Calculated properties

crystal; system; method; remark; result
Ru(C2H4)* on Ru(0001); -; r²SCAN+rVV10//rev-vdW-DF2; the same calculation in rev-vdW-DF2 missed its lab check; energy of formation from Ru(s), CH4(g) and H2(g) 2.27 eV
Mo(CH2CHCH2)(CO)2* on Mo(321); -; r²SCAN+rVV10//rev-vdW-DF2; the same calculation in rev-vdW-DF2 missed its lab check; ΔE_form (ref. Mo(s), CH4(g), H2O(g), H2(g)) 2.53 eV
fluorine incorporated in place of oxygen in an amorphous InGaZnO4 network quenched at 270 kelvin per picosecond; on the oxygen site formerly bound to gallium at 1.90 Å, zinc at 1.98 and 2.05 Å and indium at 2.19 Å, Fermi energy at the conduction band edge, with respect to ½F2 and ½O2; HSE06 (relaxed in HSE06); "a learned potential made the glass; not checked against measurements; one site in one model; includes a lasting rearrangement of the glass"; formation energy of the defect in the -1 charge state 0.59 eV
atomic oxygen adsorbed on the Rh(111) surface with 1.3 preadsorbed acetylacetonate ligands per nm²; 1.57 nm² cell, acac: acetylacetonate; r²SCAN+rVV10//rev-vdW-DF2; "the same calculation in rev-vdW-DF2 missed its lab check on clean surfaces; the slab's lower magnetic state isn't used"; energy of formation from H2O(g) and H2(g) 0.18 eV